Simulation summary

K₂MgGeSe₄, (100)-oriented film, about 12 Å thick (on the ordered crystal's own axes), with S for the outermost Se; PBEsol; E_vac − E_VBM 5.72 eV
monoclinic YInSe₃ (P2₁/m), (0 1 0)-oriented surface, 8.3 Å film; HSE06; E_vac − E_VBM 6.42 eV
AgAuCl4 (C2/c), sheet, 2 layers; r2SCAN; E_vac − E_VBM 7.09 eV
Cd6SSe4Te (C2), (100) surface, 12.9 Å film; HSE06; E_vac − E_VBM 6.18 eV